Simulation summary

Q: What does HSE06 on r2SCAN geometries give for an In atom (bonded to 5 O; to 6 O without the defect; 2.82 Å from the defect) at an O vacancy (charge 0; the missing O was bonded to 4 In; nearest metals In at 1.9 Å, In at 2.1 Å, In at 2.3 Å, In at 2.8 Å and In at 3.9 Å) in In₂O₃ (amorphous) (remark: such values missed their lab check, which had only other elements; a learned potential made the glass; the structure isn't a minimum in HSE06; it may ionize in a larger cell)?
A: The C_Q(¹¹⁵In) is 311 MHz.

Q: What does r2SCAN on HSE06 geometries give for a complex of the hydrogen interstitial and zinc replacing gallium in monoclinic Ga₂O₃ (net charge +1, electron spin 1/2, host Ga site with 4 bonds to O averaging 1.84 Å, symmetry close to C1)?
A: The total spin population on the Ga atoms is -0.02 electrons, the total spin population on the H atoms is 0.00 electrons, the total spin population on the O atoms is 1.01 electrons and the total spin population on the Zn atoms is 0.01 electrons.

Q: What does LAK ΔSCF on r2SCAN geometries give for the nearest metal to an H on metal at an O vacancy holding two H (charge +2) in a-In–Ga–Zn–O with cation ratio In:Ga:Zn = 2:1:3 (remark: not checked against measurements; a learned potential made the glass; without the cell's charged background, about 0.2 eV higher per unit of positive charge; some sites include a lasting rearrangement of the glass)?
A: The average In 3d chemical shift at 4 indium sites from the mean indium binding energy in the defect-free film is 0.26 eV, the minimum In 3d core-level shift (CLS) across 4 In sites, referenced to the mean In binding energy in the defect-free film is 0.13 eV and the In 3d chemical shift with respect to the average In 3d binding energy in the defect-free film, highest of 4 sites where that atom is indium is 0.41 eV.

Q: What does r2SCAN on HSE06 geometries give for a complex of oxygen replacing nitrogen and oxygen replacing nitrogen in hexagonal BN (at the measured lattice, charge +1, spin 1/2, about Cs symmetry, nucleus: B with 1 N at 1.46 Å and 2 O at 1.56 Å, with the most spin)?
A: The CQ(¹¹B) is -2.76 MHz and the ∫(ρ↑ − ρ↓) dV over the atom's Voronoi cell is 0.680 electrons.

Task: estimate the LAK with a full core hole on r2SCAN geometries result for an O atom (of a hydroxyl; neighbours Ga at 2.08 Å (which has 5 O), In at 2.23 Å (6 O), In at 2.33 Å (5 O); H at 0.973 Å; 0.97 Å from the defect) at interstitial H (charge +1; as a hydroxyl; nearest metals Ga at 2.5 Å, In at 2.7 Å, Ga at 2.8 Å, Zn at 2.8 Å and In at 2.9 Å) in amorphous In-Ga-Zn oxide (In:Ga:Zn = 2:2:1) (remark: such values missed their lab check; a learned potential made the glass).
Answer: change in oxygen K-edge X-ray absorption onset energy from that of the same atom without the defect 1.89 eV and centre-of-gravity shift of the O K-edge absorption spectrum with respect to the same atom in the defect-free cell 0.76 eV

Q: What does rev-vdW-DF2 give for the band of the Si-O stretch of OH bonded to Si (mixed with the motion of the slab's own bonds; the lower in wavenumber of 2 such; 2 modes per cell) at the reacting site after the step O-H* + SiMe2(NMe2)2 → O-SiMe2(NMe2)* + HNMe2 on α-cristobalite SiO₂(101) with a single-silanol density of 4.9 nm⁻² (1.6 nm² surface cell) (remark: the product may have lower forms)?
A: The d_avg of the bonds involved in the stretching mode is 1.643 angstrom.

Q: What does DD-r2SCAN give for copper replacing hafnium in HfSiO₄ (I4₁/amd) (spin-polarized, total moment 4 μB at charge state +1 and 3 μB at charge state 0) (remark: the same atoms are lower as another defect; the spin is unsure; the carrier changes its orbital on the way; a real capture probably passes through an excited state; from an extrapolated curve; such barriers missed their lab check, and real ones can be far lower)?
A: The classical barrier for hole capture at charge state 0 (configuration-coordinate diagram) is 0.00 eV.

Task: estimate the HSE result for Ru on Zr's site in monoclinic ZrO2 (P21/c) (charge -1, spin 1/2, about C1 symmetry, nucleus: O with 1 Ru at 2.00 Å and 2 Zr at 2.05 to 2.08 Å, 2.0 Å from the atom with the most spin).
Answer: ¹⁷O isotropic hyperfine coupling constant 0.34 MHz, electron–nuclear dipolar coupling constant T for ¹⁷O (A∥ = A_iso + 2T) -4.87 MHz, ¹⁷O nuclear quadrupole coupling e²Qq/h -3.58 MHz, EFG asymmetry parameter η 0.61, ∫(ρ↑ − ρ↓) dV over the atom's Voronoi cell 0.019 electrons and atomic p spin population ρp (PAW sphere) 0.008 electrons

Task: estimate the LDA result for SrHfO₃ (perovskite, 8 f.u.) with 1 In-for-Hf and 1 Nb-for-Hf substitutions (lowest-energy arrangement found, stress-free, space group P1̄, pseudocubic axes with a ≤ b ≤ c, single domain at 0 K, clamped strain) (remark: the same calculation in r2SCAN+rVV10 missed its lab check).
Answer: minimum principal static relative permittivity 26.1, middle eigenvalue of the static dielectric tensor 32.7 and max. principal static k-value 34.7

Q: What does LDA on r2SCAN+rVV10 geometries give for a free-standing (101) slab of polar orthorhombic (Pca21) Hf₀.₅Zr₀.₅O₂ with 8 cation layers (polar c axis, layer-by-layer Hf/Zr ordering, coverage of 3 H₂O on each face with 1 H⁺ relocated from the positive to the negative face, both per 37 Å²) (remark: not checked against measurements; the bare film is only metastable)?
A: The H₂O adsorption energy per cell relative to the bare film (negative = favorable) is -11.520 eV.

Task: estimate the r2SCAN+rVV10//rev-vdW-DF2 result for adsorbed SiCl₃F on Si/Ti-terminated Ti₅Si₃(0001) (remark: the same calculation in rev-vdW-DF2 missed its lab check; run without spin, with rev-vdW-DF2's change with spin added; the program warned about an electronic state).
Answer: adsorption energy E_ads (negative = bound) -2.39 eV and reaction energy of formation from gaseous HF, SiH₄, HCl and H₂ -6.26 eV

Q: What does RPBE + transition-state theory with r2SCAN vibrations give for Al₆Re (Cmcm) (0.2 at% Re above stoichiometry) (remark: the same calculation in r2SCAN missed its lab check on diffusion in compounds; a lower path may exist)?
A: The diffusion activation energy Q in the c direction at 300 °C for net transport of entire formula units (not tracer diffusion) is 2.82 eV, the log10 Dc of whole formula units (Dc in cm²/s, net transport along c, not tracer) at 100 °C is -38.9, the log10 Dc of whole formula units (Dc in cm²/s, net transport along c, not tracer) at 300 °C is -25.6 and the log10 Dc of whole formula units (Dc in cm²/s, net transport along c, not tracer) at 400 °C is -21.9.

Q: What does r²SCAN give for an O vacancy with added H near the interface of SiO2 on GaN(1-100) (0.7 Å into the amorphous SiO2 from interface 1) (remark: one site in one model; shallow levels aren't counted)?
A: The equilibrium defect charge state across the full band gap of GaN is 1 e.

Q: What does r2SCAN on r2SCAN+rVV10 geometries give for the reaction Si-C + H2 → Si-H + H-C of one molecule with one Si-C bond in a-SiCN:H with 21 at.% H (modeled as Si₄₆N₃₂C₂₆H₂₈) (at a representative 1.96 Å Si–C bond, with the attacked Si coordinated by 3 N and 1 C, and the leaving C by 4 Si at 111°, 122° and 127° to that bond) (remark: barely checked against measurements; the glass is a bond-switching model; other bonds change too; this glass's gap and easiest reactions may be those of defects; probably about 0.2 eV too low, to judge by coupled cluster on molecules)?
A: The transition-state energy relative to the gas-phase molecule and pristine glass is 2.59 eV and the energy barrier relative to the most stable pre-reaction complex at the bond is 2.39 eV.

Task: estimate the PBEsol on HSE06 geometries result for a complex of hafnium replacing silicon and hafnium replacing silicon in β-Si₃N₄ (charge -1, spin 1/2, about C1 symmetry, nucleus: N with 2 Si at 1.67 to 1.68 Å and 1 Hf at 2.02 Å, 2.02 Å from the atom with the most spin).
Answer: ¹⁴N Fermi contact hyperfine constant 7.39 MHz, ¹⁴N anisotropic hyperfine constant b (A∥ = a + 2b) 1.72 MHz, CQ(¹⁴N) 1.33 MHz and ∫(ρ↑ − ρ↓) dV over the atom's Voronoi cell 0.056 electrons

Task: estimate the DD-r2SCAN result for a complex of iron replacing gallium and boron replacing gallium in GaN (spin-polarized, total moment 4 μB at charge state +1 and 5 μB at charge state 0) (remark: may be a broken-symmetry spin state; such values missed their lab check).
Answer: classical (Franck-Condon) emission energy for radiative electron capture at charge +1 2.03 eV and vertical optical ionization energy, hole to the valence band, initial charge state +1 1.67 eV

Task: estimate the HSE06 on r2SCAN geometries result for an In atom (bonded to 5 O and 1 H; to 6 O without the defect; 2.33 Å from the defect) at an O vacancy holding one H (charge +1; as H on metal; the missing O was bonded to 4 In; nearest metals In at 2.2 Å, In at 2.2 Å, In at 2.4 Å, In at 2.6 Å and In at 3.6 Å) in amorphous In-Ga-O with In:Ga = 2:1 (remark: such values missed their lab check, which had only other elements; a learned potential made the glass).
Answer: C_Q(¹¹⁵In) -440 MHz

Task: estimate the PBEsol ΔSCF on r2SCAN+rVV10 geometries result for a C atom (bonded to 3 H and C; one of 2 alike) of intact adsorbed iPrOH on clean α-Al₂O₃(0001) slab (areal coverage of 0.73 per square nanometer) (remark: not checked against measurements).
Answer: C 1s CLS referenced to C bonded to 3 H and C in the free iPrOH molecule, mean of 2 such atoms -0.27 eV

Task: estimate the r2SCAN+rVV10 result for the reaction Hf-N + H2 → Hf-H + H-N of one molecule with one Hf-N bond in amorphous phase of Hf₂Si₂O₅N₂ (at one Hf–N bond (2.05 Å) chosen for its low-lying transition state, where the attacked Hf has 4 O and 1 N neighbors and the leaving N has 1 Si and 2 Hf, at 99° and 122° to the bond) (remark: a learned potential made the glass; the attacked bond doesn't fully break).
Answer: calculated zone-centre energy gap of the cell at the reaction's saddle point 3.58 eV and calculated zone-centre energy gap of the cell at the product geometry 3.60 eV

Task: estimate the DD-r2SCAN result for an oxygen vacancy defect in MgO (spin-polarized, total moment 0 μB at charge state +2 and 1 μB at charge state +1).
Answer: mass-weighted atomic displacement between the relaxed +2 and +1 charge states 1.44 amu^½ Å and maximum displacement of any atom between the q = +2 and q = +1 geometries 0.10 angstrom

Q: What does G0W0@ωB97X-D3(BJ)//ωB97X-D3(BJ) give for gaseous WOCl4(NCMe) (name: (acetonitrile)tetrachlorooxotungsten) (remark: not checked against measurements)?
A: The vertical ionization energy from occupied level 19 (counted from the HOMO, degenerate levels as one) is 29.1 eV and the vertical ionization energy from occupied level 20 (counted from the HOMO, degenerate levels as one) is 30.2 eV.

Q: What does RPBE//rev-vdW-DF2 give for the step Si₂H₆* + F* → SiH₃SiH₂* + HF* on Ru(0001) with a preadsorbed F coverage of 11.8 nm⁻² (supercell area of 1.02 nm²) (remark: it may split as it lands; only an estimate, as no saddle converged)?
A: The activation energy Ea (reference: reactants adsorbed separately) is 1.18 eV.

Q: What does r2SCAN+rVV10 give for an adsorbed zinc cluster of 5 atoms on single-layer MoSe₂ (most stable configuration found, no reaction with the surface) (remark: this method missed its lab check; a larger cell may hold a lower, longer shape)?
A: The Eb/n relative to isolated adatoms (positive = attractive) is 0.35 eV, the dissociation energy for loss of one atom as an isolated adatom is 0.48 eV, the ΔE per atom relative to bulk metal is 1.14 eV, the average binding energy per atom of the supported cluster, free-atom reference (positive = bound) is 0.55 eV and the E_3 + E_2 − EN (adsorbed clusters, N the total number of atoms) is 0.70 eV.

Q: What does ωB97M-V//ωB97X-D3(BJ) give for the gas-phase insertion reaction of SiHCl with NbF₅ giving Nb(SiHClF)F₄ (remark: this method missed its lab check on transition metals' reaction enthalpies)?
A: The ΔH of reaction at 298 K is -155.9 kJ mol⁻¹, the reaction Gibbs energy ΔrG at 100 °C and 1 bar is -99.4 kJ mol⁻¹, the reaction Gibbs energy ΔrG at 200 °C and 1 bar is -83.5 kJ mol⁻¹, the reaction Gibbs energy ΔrG at 300 °C and 1 bar is -67.6 kJ mol⁻¹ and the reaction Gibbs energy ΔrG at 400 °C and 1 bar is -51.8 kJ mol⁻¹.

Task: estimate the harmonic transition-state theory on r2SCAN+rVV10//rev-vdW-DF2 result for the reaction Ir(Cp)* + O* → Ir(cyclo[CCHCHCHCH])* + OH* on Ir(100) (remark: the same calculation in rev-vdW-DF2 missed its lab check on barriers).
Answer: log10 of the forward rate constant in s⁻¹ at 200 °C, per site at unit coverages -2.4, log10 of the forward rate constant in s⁻¹ at 300 °C, per site at unit coverages 0.2 and log10 of the forward rate constant in s⁻¹ at 400 °C, per site at unit coverages 1.9

Q: What does HSE06 on r2SCAN geometries give for an O atom (bonded to 3 In and 1 Zn at 2.03 to 2.24 Å) in amorphous In-Zn-O with In:Zn = 1:2 (melt-quench model no. 3, without defects) (remark: such values missed their lab check; a learned potential made the glass)?
A: The oxygen-17 quadrupolar coupling C_Q is -2.81 MHz.

Task: estimate the HSE result for Be on Al's site next to Be on Al's site in zinc-blende AlAs (F-43m) (in its lowest form at each charge) (remark: a charge isn't stable at this strain; not checked against measurements).
Answer: formation energy shift for q = -1 at EF = EV under +2% in-plane biaxial strain on (001), energetically preferred orientation 31 meV

Task: estimate the B3LYP-D4/C-PCM result for the transition state in the aqueous cleavage of the Si-O bond of Si(CH3)2(OH)-OSiH3 (a cluster model of a low-k organosilicate) by H3PO4 with H3O⁺ (3 further explicit waters, etchant at 1 mol/L, its parts already together, direct path with no adduct; at this point: Si-O forms, Si-O breaks and 2 H transfers).
Answer: Si–O(leaving group) distance 1.901 angstrom, unsigned wavenumber of the imaginary mode 597 cm⁻¹, r(Si–O, forming) 1.955 angstrom and ∠(forming bond, bond to LG) 173 deg

Task: estimate the r²SCAN result for an interstitial O2 molecule in amorphous Ga-Zn oxide (Ga:Zn = 1:2) (charge 0, as a triplet O2 molecule, with O bonded to no metal, and O bonded to Zn at 2.49 Å) (remark: a learned potential made the glass).
Answer: d(O–O) 1.207 angstrom, highest harmonic frequency from a partial Hessian of the defect atoms only 1567 cm⁻¹ and ⟨q_Bader⟩ of those O atoms -0.03 e

Q: What does r²SCAN give for a Zn atom (with a share of the trapped electrons; neighbours O at 1.99, 1.99 and 2.10 Å; nearest metal In at 2.63 Å; 2.35 Å from the defect) at interstitial H (charge -1; as a hydroxyl; nearest metals Zn at 2.3 Å, Zn at 2.7 Å, Zn at 2.7 Å, Ga at 2.8 Å and In at 2.8 Å) in a-In–Ga–Zn–O with cation ratio In:Ga:Zn = 1:1:4 (remark: not checked against measurements; a learned potential made the glass; metals trap two of the electrons, and in HSE06 such forms are almost never as stable as charge +1; includes a lasting rearrangement of the glass; without the cell's charged background, about 0.2 eV higher per unit of positive charge; with the core hole its sign may differ)?
A: The initial-state chemical shift of the Zn 1s binding energy from its mean in the defect-free film is 1.02 eV and the Zn 1s binding energy shift in the initial-state approximation, relative to the same atom without the defect is 0.83 eV.

Task: estimate the r²SCAN result for an O atom (bonded to 2 Ga and 1 Zn; 2.70 Å from the defect) at interstitial H (charge -1; as a hydroxyl; nearest metals Ga at 2.4 Å, Ga at 2.4 Å, In at 3.0 Å, In at 3.0 Å and Zn at 3.3 Å) in a-In–Ga–Zn–O with cation ratio In:Ga:Zn = 3:1:1 (remark: such values missed their lab check; a learned potential made the glass; metals trap two of the electrons, and in HSE06 such forms are almost never as stable as charge +1; includes a lasting rearrangement of the glass).
Answer: oxygen-17 quadrupolar coupling C_Q 5.76 MHz and EFG asymmetry parameter η 0.38

Task: estimate the r2SCAN ΔSCF on r2SCAN+rVV10 geometries result for an F atom (bonded to Ti of the surface; one of 3 alike) of reacted ClF3 (split into Cl (on Ti) and 3 × F (on Ti)) on bare TiN(100) (coverage 0.86 per nm²) (remark: not checked against measurements; other products may be lower).
Answer: ΔEB(F 1s) + Φ(adsorbate-free surface), relative to the average over 3 F bonded to Cl in gaseous ClF₃ -6.53 eV, initial-state part of the F 1s shift (relative to F bonded to Cl in gaseous ClF3, a mean over 3 such atoms, after adding the adsorbate-free surface's work function) -3.87 eV and final-state (screening) part of the F 1s shift (relative to F bonded to Cl in gaseous ClF3, a mean over 3 such atoms, after adding the adsorbate-free surface's work function) -2.66 eV